YRh2Sn [#194] was studied in r²SCAN+D3(BJ), where its mean atomic volume equals 19.0 Å³ per atom.
The (100) facet of Ti6C2N [#136] (5.0 Å thick film) was studied in HSE06 (remark: doubtful: it includes the strain energy of another functional's geometry), where its specific surface energy equals 2.87 J m⁻².
Ba5P4 [Cmce] was studied in HSE12s, where its calculated E_g equals 1.53 eV.
A (10-10) slab of Zr3Mn3Ge2Si (~11 Å thick, indexed on the ordered crystal's axes, outermost Ge replaced by Pb) was studied in PBEsol, where its electronic density of states near the Fermi level (within about 0.2 eV) equals 0.885 states/eV per atom, its spin polarisation of the electronic states near the Fermi level equals -29.39 % and its largest single-site spin moment (m_max) equals 2.394 μ_B.